Simulation summary

wurtzite aluminum nitride (space group P63mc, no. 186), defect pair of a germanium atom occupying an aluminum lattice site and a carbon atom occupying a nitrogen lattice site (Ge_Al–C_N), charge 0, Cs symmetry, atom: the defect's C, with 1 Ge and 3 Al as neighbours; HSE06 at r2SCAN's lattice; ωE (stiffest axis, all other atoms clamped) 826 cm-1